Simulation summary

TASK on r²SCAN geometries predicts that bulk SiGe (F-43m) in which 3.12% of the germanium sites are occupied by zinc (impurity density 7.3×10²⁰ cm⁻³) (ordered alloy, periodic array of neutral dopants, at the undoped r2SCAN lattice, no spin-orbit coupling) (remark: the same calculation in HSE06 missed its lab check; the mass is rough, as the band is strongly mixed) has an optical effective mass of the holes of 0.335 m_e and a unscreened plasma energy of 2.46 eV.